Formula	Symmetry	Functional	Result
Hg2P3Br	Pbcn, no. 60	r²SCAN	formation energy -0.23 eV atom⁻¹
CoNi5Rh4	C2/m, no. 12	r²SCAN	plasma frequency 5.16 eV; rms Fermi velocity ⟨v_F²⟩^(1/2) 3.75 ×10⁵ m/s; resistivity–mean free path product (ρλ) 8.68 ×10⁻¹⁶ Ω m²; lowest Drude plasma frequency 4.54 eV; maximum Drude plasma frequency 5.62 eV; product of bulk resistivity and mean free path (ρ0λ) along the optimal axis 7.41 ×10⁻¹⁶ Ω m²
BaMgBiSb	I4/mmm	r²SCAN+rVV10	stiffness coefficient c11 82.8 GPa; stiffness coefficient c12 22.1 GPa; stiffness coefficient c13 19.5 GPa; stiffness coefficient c33 52.7 GPa; stiffness coefficient c44 24.9 GPa; stiffness coefficient c66 36.7 GPa
Hf2VS4	C2/m	r²SCAN	volume per atom 18.6 Å³ per atom
NaPu2F8	P-1	r²SCAN+U	plasma frequency 0.23 eV; rms Fermi velocity ⟨v_F²⟩^(1/2) 0.22 ×10⁵ m/s; resistivity–mean free path product (ρλ) 217 ×10⁻¹⁶ Ω m²; lowest Drude plasma frequency 0.14 eV; maximum Drude plasma frequency 0.27 eV; product of bulk resistivity and mean free path (ρ0λ) along the optimal axis 163 ×10⁻¹⁶ Ω m²
La3CuIn3Ge2	P-62m, no. 189	r²SCAN	ħω_p (intraband, unscreened) 2.63 eV; lowest principal unscreened plasma frequency 2.57 eV; first (lowest) plasmon energy 12.86 eV; solar absorptance of an opaque sample 43 %; fraction of daylight transmitted by a 10-nm-thick film 19 %; hyperbolic bandwidth 0.00 eV
C14H13NO4S	P21	r²SCAN+rVV10	number of electrons in occupied 2p states per N atom 3.9; mean energy of the filled nitrogen 2p states measured from the valence band edge -5.15 eV; number of electrons in occupied 3p states per S atom 1.6; mean energy of the filled sulfur 3p states measured from the valence band edge -7.65 eV
NiPS	Pmn21, no. 31	r²SCAN	volume-normalized absorption cross section of a small nanosphere in water (400–700 nm) 12 μm²/μm³; volume-normalized absorption cross section of a small nanosphere in water (700–1350 nm) 8.3 μm²/μm³
La2MgRh4Si3	P-4m2	r²SCAN	imaginary dielectric function ε2 (interband only) at 3 eV 13; imaginary dielectric function ε2 (interband only) at 5 eV 7.9
Ca2P	Fm-3m, no. 225	r²SCAN+rVV10	volume per atom 26.1 Å³ per atom
C18H13NO2	P-1, no. 2	r²SCAN+rVV10	formation energy -0.07 eV atom⁻¹
CePtBr6	C2/m, no. 12	r²SCAN+rVV10	⟨V_Bader⟩(Ce) 19.0 Å³; ⟨V_Bader⟩(Pt) 20.9 Å³; ⟨V_Bader⟩(Br) 36.1 Å³
La2Ir9Al16	Immm, no. 71	r²SCAN	real part of the relative permittivity at 633 nm 1.8; imaginary part of the dielectric function at 633 nm 16
HfPdAg	I4mm	r²SCAN	plasma frequency 4.39 eV; rms Fermi velocity ⟨v_F²⟩^(1/2) 6.15 ×10⁵ m/s; resistivity–mean free path product (ρλ) 16.4 ×10⁻¹⁶ Ω m²; lowest Drude plasma frequency 3.97 eV; maximum Drude plasma frequency 4.58 eV; product of bulk resistivity and mean free path (ρ0λ) along the optimal axis 15.3 ×10⁻¹⁶ Ω m²
Y2CuGa2Ge	P-6m2	r²SCAN	number of electrons in occupied 4d states per Y atom 2.0; centroid of the occupied Y 4d PDOS (EF = 0) -2.20 eV; number of electrons in occupied 3d states per Cu atom 9.7; centroid of the occupied Cu 3d PDOS (EF = 0) -3.35 eV; number of electrons in occupied 4s states per Ga atom 0.9; centroid of the occupied Ga 4s PDOS (EF = 0) -7.34 eV
Mn2N	C2/m, no. 12	r²SCAN	magnetization M 0.00 μ_B/atom